Computed values

Calculations on a neutral La vacancy in La2MoO6 (space group P21/c) (36-atom cell) with PBEsol yield a total spin magnetic moment of the cell of 3 μB and a largest on-site spin moment of 0.593 μB.
Calculations on the neutral Ta vacancy (VTa) (site 2 of 2) in lanthanum aluminum tantalum oxide (LaAlTa₂O₈) (space group Cm) (48-atom cell) with LDA yield a total spin magnetic moment of the cell of 1.001 μB and a largest on-site spin moment of 0.467 μB.
Calculations on Se substituting for As in Al3BP3As (space group Pmm2) (1 in 4) with PBEsol (remark: doubtful) yield a total spin magnetic moment of the cell of 0.333 μB and a largest on-site spin moment of 0.008 μB.
With r2SCAN, we obtain for a Rh atom occupying a Ge lattice site (RhGe) (site 1 of 3) in CaGe₂O₅ (space group P-1) (1 in 8) a total spin magnetic moment of the cell of 1 μB and a largest on-site spin moment of 0.491 μB.
Calculations on Ta substituting for Mg in antifluorite Mg2Ge (space group Fm-3m) (1 in 32) with vdW-DF (remark: doubtful: the moment doesn't fit the electron count, so bands are partly filled on this k-mesh) yield a total spin magnetic moment of the cell of 1.296 μB and a largest on-site spin moment of 0.757 μB.
Calculations on In substituting for Sn in Pb8Sn2S5Se5 (space group P-1) (1 in 4) with r2SCAN (remark: doubtful: the moment doesn't fit the electron count, so bands are partly filled on this k-mesh) yield a total spin magnetic moment of the cell of 0.556 μB and a largest on-site spin moment of 0.126 μB.
With r2SCAN, we obtain for a neutral Al-on-As antisite defect (AlAs) in InAl₄AsSb₄ (space group R3m) (70-atom cell) (remark: doubtful: the moment doesn't fit the electron count, so bands are partly filled on this k-mesh) a total spin magnetic moment of the cell of 1 μB and a largest on-site spin moment of 0.176 μB.
Calculations on a Ni atom occupying a Si lattice site (NiSi) in Si₂CN₄ (space group Pc) (1 in 8) with PBEsol (remark: doubtful: the cell isn't fully relaxed) yield a total spin magnetic moment of the cell of 2 μB and a largest on-site spin moment of 1.057 μB.
Calculations on an Ir atom occupying a Sn lattice site (IrSn) in alpha-PbO2-type SnO₂ (1 in 8) with LDA yield a total spin magnetic moment of the cell of 1 μB and a largest on-site spin moment of 0.564 μB.
Calculations on Gd substituting for La in LaCO (space group C2/m) (1 in 8) with r2SCAN yield a total spin magnetic moment of the cell of 7 μB and a largest on-site spin moment of 6.928 μB.
Calculations on a S atom occupying an O lattice site (SO) (site 4 of 4) in magnesium manganese oxide (MgMn₄O₈) (space group C2) (1 in 16) with r2SCAN yield a total spin magnetic moment of the cell of 0.000 μB and a largest on-site spin moment of 3.655 μB.
Calculations on a Sn atom occupying a Li lattice site (SnLi) in antifluorite Li₂O (1 in 16) with r2SCAN+rVV10 yield a total spin magnetic moment of the cell of 1 μB and a largest on-site spin moment of 0.143 μB.
Calculations on a Se atom occupying an I lattice site (SeI) (site 1 of 2) in S₄O₁₅I₂ (space group P1) (25% Se) with LDA yield a total spin magnetic moment of the cell of 1 μB.
Calculations on a Se atom occupying a F lattice site (SeF) in Cs₃SO₄F (space group P-43m) (1 in 4) with r2SCAN+D4 yield a total spin magnetic moment of the cell of 1 μB.
With r2SCAN, we obtain for the neutral Bi vacancy (VBi) in Cs-Li-Bi compound Cs₂LiBi (space group Cmcm) (32-atom cell) (remark: doubtful) a total spin magnetic moment of the cell of 1 μB.
With TASK, we obtain for a Si atom occupying a N lattice site (SiN) (site 3 of 4) in strontium niobium nitride (Sr₂NbN₃) (space group C2/c) (1 in 12) a total spin magnetic moment of the cell of 1.004 μB and a largest on-site spin moment of 0.243 μB.
With PBEsol, we obtain for Zn substituting for B in SrB2F8 (space group C2/m) (1 in 8) a total spin magnetic moment of the cell of 1 μB and a largest on-site spin moment of 0.182 μB.
Calculations on Mn substituting for Cr in NaCrSe2 (space group P-3m1) (1 in 9) with r2SCAN yield a total spin magnetic moment of the cell of 28 μB and a largest on-site spin moment of 4.104 μB.
Calculations on an Al atom occupying a Ni lattice site (AlNi) in K2NiF4-type Rb₂NiF₄ (1 in 4) with r2SCAN yield a total spin magnetic moment of the cell of 1 μB and a largest on-site spin moment of 1.721 μB.
With EV93, we obtain for a neutral Te interstitial in MgMnTeO6 (space group P312) (27-atom cell) (remark: not the ground state) a total spin magnetic moment of the cell of 7.001 μB and a largest on-site spin moment of 2.518 μB.
Calculations on F substituting for O (site 4 of 4) in K6CuSi2O8 (space group P-1) (1 in 16) with vdW-DF-C09 yield a total spin magnetic moment of the cell of 1 μB and a largest on-site spin moment of 0.486 μB.
Calculations on a S atom occupying a F lattice site (SF) (site 3 of 3) in alpha-UOF₄ (1 in 24) with PBEsol yield a total spin magnetic moment of the cell of 1 μB and a largest on-site spin moment of 0.632 μB.
Calculations on an Al atom occupying a Mg lattice site (AlMg) in BaMgSiS₄ (space group P2₁/m) (1 in 4) with mBJ yield a total spin magnetic moment of the cell of 1 μB and a largest on-site spin moment of 0.210 μB.
With LDA, we obtain for the neutral Se vacancy (VSe) (site 2 of 2) in HfSn₃S₆Se₂ (space group Pm) (24-atom cell) (remark: doubtful) a total spin magnetic moment of the cell of 0.165 μB and a largest on-site spin moment of 0.022 μB.
Calculations on the neutral Sb vacancy (VSb) (next to 1 Al and 3 Ga) in Ga₄Al₂P₃Sb₃ (space group Pm) (24-atom cell) with B1WC (remark: doubtful) yield a total spin magnetic moment of the cell of 0.001 μB and a largest on-site spin moment of 0.001 μB.
Calculations on the neutral Cs vacancy (VCs) (10-fold site) in Cs₄SSe (space group R-3m) (24-atom cell) with PBEsol yield a total spin magnetic moment of the cell of 1 μB and a largest on-site spin moment of 0.149 μB.
With BEEF-vdW, we obtain for a neutral Ti-on-Te antisite defect (TiTe) in Na₂TiTeO₆ (space group R-3) (40-atom cell) (remark: doubtful: the moment doesn't fit the electron count, so bands are partly filled on this k-mesh) a total spin magnetic moment of the cell of 1.339 μB and a largest on-site spin moment of 0.115 μB.
With r2SCAN, we obtain for a P atom occupying a Se lattice site (PSe) (site 1 of 2) in Pb₂SeTe (space group P4/mmm) (1 in 6) (remark: doubtful) a total spin magnetic moment of the cell of 0.437 μB and a largest on-site spin moment of 0.164 μB.
Calculations on F substituting for O (site 2 of 2) in TaV2MoO6 (space group P1) (1 in 18) with r2SCAN+D3(BJ)-ATM (remark: doubtful) yield a total spin magnetic moment of the cell of 8 μB and a largest on-site spin moment of 2.110 μB.
With PBEsol, we obtain for a neutral Zn vacancy (site 3 of 3) in KNaZn3O4 (space group Cm) (27-atom cell) a total spin magnetic moment of the cell of 1.928 μB and a largest on-site spin moment of 0.456 μB.
With r2SCAN+D3(BJ), we obtain for Sn substituting for Sb in SbSeCl (space group R-3m) (1 in 8) (remark: doubtful: the moment doesn't fit the electron count, so bands are partly filled on this k-mesh) a total spin magnetic moment of the cell of 0.778 μB and a largest on-site spin moment of 0.181 μB.
With vdW-DF-cx, we obtain for an In atom occupying a Mg lattice site (InMg) (4-fold site) in Mg₂Zn₄S₅Te (space group P3) (1 in 6) a total spin magnetic moment of the cell of 0.926 μB and a largest on-site spin moment of 0.311 μB.